Crystal & Space group & Case & Functional & Remark & Result & expt. \\
\hline
CaCoNbO$_{5}$ & C2/c & - & PBE+U & - & lattice constant a 6.708 Å; lattice constant b 9.245 Å; lattice constant c 7.535 Å; β of the conventional cell 113.4 ° & - \\
Li2PbMgP2O8 & P-3 & -1.6% uniaxial strain along [11-20] & DFT (PBE) & - & lattice constant a 5.058 Å; lattice constant c 7.094 Å; density 4.650 g/cm³; mean distance to the nearest neighbour 1.741 Å; shortest distance from Mg to its first shell of neighbours 2.099 Å; longest distance from Mg to its first shell of neighbours 2.134 Å & - \\
Co2NiCu2 & R3m & - & DFT (PBEsol) & - & lattice constant a 2.469 Å; lattice constant c 30.48 Å; density 9.404 g/cm³; mean distance to the nearest neighbour 2.437 Å; shortest distance from Cu to its first shell of neighbours 2.469 Å; longest distance from Cu to its first shell of neighbours 2.531 Å & - \\
YAlO$_{3}$ & R$\bar{3}$ & +0.5% isotropic strain within the (0001) plane & DFT (PBEsol) & - & lattice constant a 5.232 Å; lattice constant c 14.25 Å; density 4.833 g/cm³; mean distance to the nearest neighbour 1.972 Å; shortest distance from O to its first shell of neighbours 1.922 Å; longest distance from O to its first shell of neighbours 2.173 Å & unstrained YAlO3 (orthorhombic perovskite, Pnma): density 5.35 g/cm³ \\
BaCaZr2O6 & Imm2 & -2.25% uniaxial strain along [100] & DFT (PBE) & - & lattice constant a 5.784 Å; lattice constant b 8.273 Å; lattice constant c 5.908 Å; density 5.354 g/cm³; mean distance to the nearest neighbour 2.183 Å; shortest distance from O to its first shell of neighbours 2.080 Å & - \\
cinnabar (HgS) & - & - & PBE+D3(BJ) & - & lattice constant a 4.175 Å; lattice constant c 9.513 Å; density 8.072 g/cm³; mean distance to the nearest neighbour 2.399 Å & a = 4.146, c = 9.497 Å (cinnabar), density 8.09 g/cm³ (cinnabar) \\
ordered CoGe$_{0.25}$Si$_{0.75}$ & R3 & - & DFT (PBE) & - & lattice constant a 6.335 Å; lattice constant c 7.818 Å; density 7.197 g/cm³; mean distance to the nearest neighbour 2.338 Å; shortest distance from Co to its first shell of neighbours 2.326 Å; longest distance from Co to its first shell of neighbours 2.798 Å & - \\
ordered NiSi$_{0.25}$Ge$_{0.75}$ & Pm & - & DFT (PBE) & - & lattice constant a 5.355 Å; lattice constant b 3.439 Å; lattice constant c 5.796 Å; density 7.478 g/cm³; mean distance to the nearest neighbour 2.337 Å; β of the conventional cell 90.01 ° & - \\
ZrVSe$_{4}$ & Pc & -0.8% isotropic strain within the (001) plane & DFT (PBEsol) & - & lattice constant a 6.189 Å; lattice constant b 6.275 Å; lattice constant c 6.595 Å; density 6.019 g/cm³; mean distance to the nearest neighbour 2.515 Å; shortest distance from Zr to its first shell of neighbours 2.538 Å & - \\
MnSe & P6$_{3}$/mmc & pressurized to 16 GPa & DFT (PBEsol) & not the ground state & lattice constant a 3.252 Å; density 8.319 g/cm³; mean distance to the nearest neighbour 2.378 Å; shortest distance from Se to its first shell of neighbours 2.378 Å; longest distance from Se to its first shell of neighbours 2.378 Å; change in volume -23.88 % & MnSe (NiAs type, P63/mmc) at ambient pressure: a = 3.87, c = 6.3 Å (powder, 4.2 K, neutron diffraction); MnSe (cubic, Fm-3m) at ambient pressure: density 5.45 g/cm³ (298 K) \\
ordered NaTa$_{0.5}$Nb$_{0.5}$O$_{3}$ & R3 & -1% isotropic strain within the (0001) plane & DFT (PBE) & - & lattice constant a 5.322 Å; lattice constant c 15.97 Å; density 5.286 g/cm³; mean distance to the nearest neighbour 1.999 Å; shortest distance from Nb to its first shell of neighbours 1.905 Å; longest distance from Nb to its first shell of neighbours 2.121 Å & - \\
TaMo$_{2}$CN$_{2}$ & Cm & +1.6% isotropic strain within the (100) plane & DFT (PBEsol) & - & lattice constant a 7.524 Å; lattice constant b 2.945 Å; lattice constant c 5.831 Å; density 10.88 g/cm³; mean distance to the nearest neighbour 2.182 Å; shortest distance from C to its first shell of neighbours 2.178 Å & - \\